Simulation summary

We ran r²SCAN shifted to the HSE06 gap on monoclinic Ra2SrUO6 (P21/c, monoclinic) and found that its zero-frequency electronic refractive index is 1.94, its ε_inf is 3.75, its 589 nm refractive index is 1.97, its optical birefringence (λ → ∞) is 0.010, its birefringence at 589 nm is 0.011 and its constringence is 37.